Mo3O7F2 (space group Ama2) / DFT-r2SCAN / transparency bandwidth above the lowest plasmon energy 1.07 eV / width of the photon-energy range with indefinite permittivity 0.08 eV / CIELAB chroma 26 / perceptual lightness L* 39 / redness (a*) 26 / yellowness (b*) 0.0
monoclinic ordered Hg0.5Cd1.5AsBr (space group P2/m) / r2SCAN+rVV10 / mass per unit volume 6.17 g/cm^3 / E_compound − E_competing phases 24 meV per atom
TlCuO (space group Pnma) / Boltzmann equation in r2SCAN+U / average phonon linewidth-to-frequency ratio at room temperature from the Boltzmann transport equation with r2SCAN+U 18.06 %
monoclinic SnAg3Ge3SiP6 (space group Cm), (011)-oriented surface / r2SCAN+rVV10 (remark: may be polar) / γ_surf 1.05 J/m^2
tetragonal SnIn12Ag5 (space group I422) / r2SCAN, from the optical spectrum / intraband plasma energy ħω_p 5.94 eV
trigonal Mo3Al4Mn2BeMgO16 (space group P3m1), temperature: 300 / DFT-r2SCAN / four-phonon contribution to the total scattering rate of heat-carrying phonons at room temperature (BTE, r2SCAN) 3.7 % / Λ50 at room temperature (phonon BTE, r2SCAN) 103.1 nm
monoclinic Mg3K2Te4 (space group Cm) / r2SCAN+rVV10 / magnetization M 0.00 μ_B/atom
monoclinic MoNbTaSi6 (space group P2/m) / DFT-r2SCAN / cell volume per atom 14.1 Å3/atom
tetragonal Pt2MnSc (space group P4/mmm) / DFT-r2SCAN / site magnetic moment (max.) 4.01 Bohr magnetons / magnetization 0.00 T / absolute spin polarisation at the Fermi level 0.00 % / lowest energy among non-FM spin configurations, referenced to FM -91 meV per magnetic atom
TlBaTiTaO6 (space group R3m) / r2SCANh (remark: without LO-TO splitting) / highest phonon wavenumber at q = 0 (without LO–TO splitting) 841 cm⁻¹
Hg(IO3)2 (space group P21) / an optimally tuned hybrid (PBE-based) / tuned fraction of short-range exact exchange 23.9 % / Wannier spread Ω of the orbital used for tuning 0.93 Å²
Rb3Au3Zn4 (space group P-3m1), spin-orbit: if heavy / the Boltzmann equation for a metal (on r2SCAN's electron-phonon coupling, with PBEsol's spin-orbit correction) (remark: relaxed again to a volume 9% larger than its try's) / phonon contribution to the electrical resistivity at room temperature at the r2SCAN level, with any spin-orbit coupling (SOC) correction included 28.29 micro-ohm cm / electron λ_mfp (300 K, r2SCAN, any SOC correction applied) 9.1 nm